First-principles data

Pt2NiCuAl2 (space group R3m), neutral Cu vacancy, 24-atom cell, from the pure elements; r²SCAN; defect formation energy 0.87 eV
Au2Cu2Sn (space group I4mm), gold-site palladium (Pd_Au) (10-fold site), 1 of 10 replaced; N12; density of states within about 0.4 eV of the Fermi level 0.311 states/eV per atom